SrI2 (strontium diiodide) [Pbca], (010) surface, 22.7 Å film by HISS -> calculated minimum direct band gap 4.974 eV
Ru3Rh3Co [R3m], (11-20) surface, 6.6 Å film by GGA-PBEsol -> net spin moment 0.4 μB/atom
CaCoGa4 [Pmma], V(Ca)^{×} defect, 24-atom cell, from the pure elements by HSE (remark: doubtful: it includes the strain energy of another functional's geometry) -> E_form 2.8 eV
Cu2Sn3 (0001) [P63/mmc], 18.8 Å film by r²SCAN -> surface formation energy 0.6 J/m^2
YScAlInN4 [P2/m] by r2SCAN+rVV10 -> reciprocal of the direction-averaged inverse hole effective mass 0.833 m₀, enthalpy of mixing ΔH_mix from the P2/m end members YSc2InN4 and YAl2InN4 15.12 meV/atom
IrAl3 (0001) [P63/mmc], 3.9 Å film by rMS-RPBEl -> WF 3.5 eV
TiSi7C8 [Cm] by DD-RSH-CAM -> calculated widest gap in the density of states around EF 2.709 eV, calculated energy gap between occupied and unoccupied states 2.709 eV
Y2O2BrI [P4mm], free-standing 2D crystal, 2 layers by LDA -> cleavage energy Ecl 0.2 J/m^2
VTe4 [P4/nbm], free-standing 2D crystal, 1 layer by r²SCAN -> D(E) averaged from about 0.2 eV below to about 0.2 eV above EF 0.155 states/eV per atom, max. atomic spin moment ms 1.808 μ_B
Ca3RhGa3Ge2 [P-62m], V(Ge)^{×} defect, 27-atom cell, from the pure elements by HSE (remark: doubtful: it includes the strain energy of another functional's geometry) -> E_form 1.0 eV
L12 Ni3Ge [Pm-3m], Pb(Ge) defect, 1 in 8 by LAK (remark: doubtful: it includes the strain energy of another functional's geometry) -> substitution energy 2.2 eV
W2SeTe3 [P2/m], free-standing 2D crystal, 1 layer by rev-vdW-DF2 -> conduction-band effective mass 0.36 m₀
In2AsSb [Pmc21], neutral Sb vacancy, 32-atom cell, from the pure elements by LDA (remark: doubtful: it includes the strain energy of another functional's geometry) -> E_form 2.5 eV
Sn7Ge9 [P3m1], V(Sn)^{×} defect (site 7 of 7), 48-atom cell, Ge-rich by vdW-DF3-opt1 (remark: doubtful: it includes the strain energy of another functional's geometry) -> E_form 1.9 eV
In2Te, (110) surface slab, about 12 Å thick, with Au for the outermost In by HISS (remark: doubtful) -> WF 4.4 eV
NbNiAl2 (110) [P4/mmm], 10.1 Å film by GGA-PBEsol -> surface formation energy 2.0 J/m^2
rock salt gallium(III) nitride [Fm-3m], Br(N) defect, 1 in 27 by r2SCAN+D4 -> substitution energy 5.5 eV
In2SnS [I-42d] by GGA-PBEsol -> single-crystal elastic constant C44 22.90 GPa, Poisson's ratio (Voigt–Reuss–Hill average) 0.332, longitudinal wave speed cL in a polycrystal 3.513 km s⁻¹, vt (polycrystal) 1.763 km s⁻¹, Debye temperature ΘD from the average sound velocity 188.4 K
BaInGa2Ge [C2] by HSE -> D(E) averaged from about 0.4 eV below to about 0.4 eV above EF 0.280 states/eV per atom
HfZr2TaN4 [P3m1] by AM05 -> D(E) averaged from about 0.4 eV below to about 0.4 eV above EF 0.333 states/eV per atom
TaW3S5Se3 [P1], V(S)^{×} defect (site 2 of 5), 24-atom cell by GFN1-xTB (tight binding) (remark: doubtful: the average over energy may be far from the value at the Fermi level itself, and can even change the other way) -> D(E) averaged from about 0.4 eV below to about 0.4 eV above EF 0.139 states/eV per atom
MgZn2O3 [Cc] by r²SCAN -> unit cell dimension a 5.576 Å, cell length b 9.649 Å, cell length c 5.587 Å
Fe5Ni6Ge, (001) surface slab, about 10 Å thick (on the ordered crystal's own axes), with Cr for the outermost Fe by GGA-PBEsol -> net spin moment 1.4 μB/atom
MgCdS2 [Pmc21], (010) surface, 21.1 Å film by r2SCAN+D3(BJ)-ATM -> calculated band gap Eg 2.7 eV